Calculated properties

When L12-ordered Au3Ag is calculated with DFT-PBE, the volumetric mass density is 16.25 g/cm3, the average distance from each atom to its closest neighbor is 2.933 angstrom, the length of lattice vector a is 4.148 angstrom, the mean nearest-neighbour (NN) distance of gold for a coordination number of 12 is 2.933 angstrom and the mean nearest-neighbour (NN) distance of silver for a coordination number of 12 is 2.933 angstrom.
We ran DFT-PBE on Nb3Co3Ni5 (space group Cm) and found that its volumetric mass density is 9.032 g/cm3, its average distance from each atom to its closest neighbor is 2.555 angstrom, its length of lattice vector a is 8.262 angstrom, its unit cell dimension b is 3.647 angstrom, its unit-cell edge length c is 9.469 angstrom and its ∠(a, c) of the conventional cell is 105.1 deg.
We ran DFT-r2SCAN on Ga2InAl5P6As2 (space group P1) and found that its volumetric mass density is 3.473 g/cm3, its average distance from each atom to its closest neighbor is 2.389 angstrom, its length of lattice vector a is 7.568 angstrom, its unit cell dimension b is 7.572 angstrom, its unit-cell edge length c is 7.863 angstrom and its mean nearest-neighbour (NN) distance of indium for a coordination number of 4 is 2.530 angstrom.
We ran DFT (LDA) on CdPb2Hg3S3Se3 (space group P31m) and found that its volumetric mass density is 7.009 g/cm3, its average distance from each atom to its closest neighbor is 2.574 angstrom, its length of lattice vector a is 7.642 angstrom, its unit-cell edge length c is 6.847 angstrom, its mean nearest-neighbour (NN) distance of cadmium for a coordination number of 4 is 2.498 angstrom and its mean nearest-neighbour (NN) distance of lead for a coordination number of 4 is 2.802 angstrom.
We ran DFT-r2SCAN on Si3GeN4O2 (space group P1) and found that its volumetric mass density is 3.303 g/cm3, its average distance from each atom to its closest neighbor is 1.677 angstrom, its length of lattice vector a is 4.919 angstrom, its unit cell dimension b is 5.284 angstrom, its unit-cell edge length c is 5.296 angstrom and its mean nearest-neighbour (NN) distance of germanium for a coordination number of 4 is 1.808 angstrom.
We ran DFT-PBEsol on GaIn3As2N2 (space group Pm) and found that its volumetric mass density is 6.213 g/cm3, its average distance from each atom to its closest neighbor is 2.218 angstrom, its length of lattice vector a is 9.052 angstrom, its unit cell dimension b is 3.799 angstrom, its unit-cell edge length c is 9.222 angstrom and its ∠(a, c) of the conventional cell is 93.67 deg.
We ran DFT-PBEsol on NbNO (space group C2/m) and found that its volumetric mass density is 5.090 g/cm3, its average distance from each atom to its closest neighbor is 1.928 angstrom, its length of lattice vector a is 13.02 angstrom, its unit cell dimension b is 3.848 angstrom, its unit-cell edge length c is 6.725 angstrom and its ∠(a, c) of the conventional cell is 107.8 deg.
When TiRe2 (space group P63/mmc) is calculated with DFT-r2SCAN, the volumetric mass density is 14.43 g/cm3, the average distance from each atom to its closest neighbor is 2.673 angstrom, the length of lattice vector a is 5.160 angstrom, the unit-cell edge length c is 8.391 angstrom and the mean nearest-neighbour (NN) distance of titanium for a coordination number of 16 is 3.050 angstrom.
When MgZnSi2P4 (space group P21) is calculated with DFT-PBE, the volumetric mass density is 2.754 g/cm3, the average distance from each atom to its closest neighbor is 2.306 angstrom, the length of lattice vector a is 6.581 angstrom, the unit cell dimension b is 6.311 angstrom, the unit-cell edge length c is 7.831 angstrom and the ∠(a, c) of the conventional cell is 90.09 deg.
When Sc2AlGaO6 (space group R3) is calculated with DFT-PBEsol, the volumetric mass density is 4.608 g/cm3, the average distance from each atom to its closest neighbor is 1.937 angstrom, the length of lattice vector a is 5.117 angstrom, the unit-cell edge length c is 13.47 angstrom, the mean nearest-neighbour (NN) distance of aluminum for a coordination number of 6 is 1.933 angstrom and the mean nearest-neighbour (NN) distance of gallium for a coordination number of 6 is 2.014 angstrom.
When Co8FeSe8 (space group Fm-3m) is calculated with DFT-PBEsol, the volumetric mass density is 7.413 g/cm3, the average distance from each atom to its closest neighbor is 2.258 angstrom, the length of lattice vector a is 10.13 angstrom and the mean nearest-neighbour (NN) distance of selenium for a coordination number of 4 is 2.273 angstrom.
When GeO2 (space group I41/amd) is calculated with DFT-PBEsol, the volumetric mass density is 2.779 g/cm3, the average distance from each atom to its closest neighbor is 1.719 angstrom and the mean nearest-neighbour (NN) distance of germanium for a coordination number of 4 is 1.719 angstrom. When GeO2 (α) is measured, the density is 6.239 g/cm³.